Simulation summary

NaGaO2 (Pna21) was studied in r²SCAN, where its elastic stiffness constant C44 equals 49.8 GPa, its elastic stiffness constant C55 equals 26.3 GPa and its elastic stiffness constant C66 equals 50.5 GPa.
orthorhombic GeS2 was studied in r2SCAN+rVV10 and r2SCAN, where its elastic stiffness constant C11 equals 55.9 GPa, its elastic stiffness constant C12 equals 12.3 GPa, its elastic stiffness constant C13 equals 19.6 GPa, its elastic stiffness constant C22 equals 72.2 GPa, its elastic stiffness constant C23 equals 7.4 GPa and its elastic stiffness constant C33 equals 23.1 GPa.
Within r2SCAN+rVV10 and r2SCAN, WOF4 (I4) is found to have an elastic stiffness constant C11 of 26.8 GPa, an elastic stiffness constant C12 of 13.3 GPa, an elastic stiffness constant C13 of 11.6 GPa, an elastic stiffness constant C33 of 128 GPa, an elastic stiffness constant C44 of 19.7 GPa and an elastic stiffness constant C66 of 18.1 GPa.
α-CdSO4 was studied in r²SCAN, where its elastic stiffness constant C11 equals 163 GPa, its elastic stiffness constant C12 equals 59.3 GPa, its elastic stiffness constant C13 equals 69.2 GPa, its elastic stiffness constant C22 equals 94.2 GPa, its elastic stiffness constant C23 equals 28.7 GPa and its elastic stiffness constant C33 equals 98.4 GPa.